DFT results

Task: estimate the DFT code (r2SCAN) result for Ga3InPAs3 on −1%-strained InAs (anion first) (remark: positive if it keeps its carrier in the second material).
Answer: valence band offset -0.0949 eV and conduction band offset 0.160 eV

Q: What does VASP (LAK) give for In2PSb on GaSb at +0.1% strain, cation first (remark: positive if it keeps its carrier in the second material)?
A: The valence band offset is 0.287 eV and the conduction band offset is -0.425 eV.